GLLB-SC gives ilmenite-type zinc metastannate ((0001) plane strained biaxially by +3%) (remark: doubtful) a hole mass (harmonic mean over directions) of 2.696 m_e.
GGA-PBEsol predicts that monoclinic Ge4Ni2PdPt in #6 ((001) plane strained biaxially by +1.5%) has a theoretical band gap of 0.00 eV.